Computed values

a-InGaO (In:Ga = 1:5), Ga atom (bonded to 5 O; 3.41 Å from the defect) at an O vacancy (charge 0; the missing O was bonded to 3 Ga; nearest metals Ga at 1.4 Å, Ga at 1.7 Å, Ga at 2.8 Å, Ga at 3.1 Å and Ga at 3.3 Å) by r2SCAN meta-GGA (remark: such values missed their lab check; a learned potential made the glass; includes a lasting rearrangement of the glass) → C_Q(⁷¹Ga) -12.6 MHz, asymmetry parameter of the nuclear quadrupole interaction 0.59
amorphous 1:4:1 indium-gallium-zinc oxide, Ga atom (bonded to 4 O at 1.82 to 1.90 Å) (the higher in coupling of 2 such), quenched sample no. 7, free of defects by HSE06 on r2SCAN geometries (remark: such values missed their lab check; a learned potential made the glass) → C_Q(⁷¹Ga) 12.8 MHz
amorphous Ga2O3, Ga atom (bonded to 4 O; 3.19 Å from the defect) at interstitial H (charge -1; as a hydroxyl; nearest metals Ga at 2.5 Å, Ga at 2.6 Å, Ga at 2.9 Å, Ga at 3.2 Å and Ga at 3.2 Å) by LAK on r2SCAN geometries (remark: such values missed their lab check; a learned potential made the glass; it may ionize in a larger cell; metals trap two of the electrons) → C_Q(⁷¹Ga) -14.9 MHz
amorphous In-Ga oxide (In:Ga = 1:1), Ga atom (bonded to 5 O at 1.86 to 2.25 Å), defect-free, quenched sample 6 by HSE06 on r2SCAN geometries (remark: such values missed their lab check; a learned potential made the glass) → C_Q(⁷¹Ga) -16.3 MHz
a-GaZnO (Ga:Zn = 5:1), Ga atom (bonded to 5 O; 3.88 Å from the defect) at an O vacancy (charge 0; the missing O was bonded to 3 Ga; nearest metals Ga at 1.5 Å, Ga at 1.6 Å, Ga at 2.2 Å, Ga at 3.1 Å and Zn at 3.5 Å) by r2SCAN meta-GGA (remark: such values missed their lab check; a learned potential made the glass) → C_Q(⁷¹Ga) -18.6 MHz, asymmetry parameter of the nuclear quadrupole interaction 0.49
amorphous 1:2:1 indium-gallium-zinc oxide, Ga atom (bonded to 4 O at 1.82 to 1.88 Å), quenched sample no. 5, free of defects by r2SCAN meta-GGA (remark: such values missed their lab check; a learned potential made the glass) → C_Q(⁷¹Ga) 16.4 MHz, asymmetry parameter of the nuclear quadrupole interaction 0.49
a-GaZnO (Ga:Zn = 1:1), Ga atom (bonded to 4 O; 3.94 Å from the defect) at interstitial H (charge -1; as a hydroxyl; nearest metals Zn at 2.2 Å, Zn at 2.4 Å, Ga at 2.5 Å, Ga at 3.0 Å and Ga at 3.0 Å) by HSE06 on r2SCAN geometries (remark: such values missed their lab check; a learned potential made the glass; metals trap two of the electrons; includes a lasting rearrangement of the glass) → C_Q(⁷¹Ga) 10.4 MHz
a-InGaO (In:Ga = 1:2), Ga atom (with a share of the trapped electrons; neighbours O at 1.85, 1.93 and 2.02 Å; nearest metal Ga at 2.47 Å; 1.75 Å from the defect) at an O vacancy holding one H (charge -1; as H on metal; the missing O was bonded to 2 Ga; nearest metals Ga at 1.4 Å, Ga at 1.7 Å, Ga at 2.6 Å, In at 2.9 Å and In at 3.5 Å) by LAK on r2SCAN geometries (remark: such values missed their lab check; a learned potential made the glass; metals trap two of the electrons, and in HSE06 such forms are almost never as stable as charge +1; the sign means little, as η is near 1) → C_Q(⁷¹Ga) -31.6 MHz, asymmetry parameter of the nuclear quadrupole interaction 0.89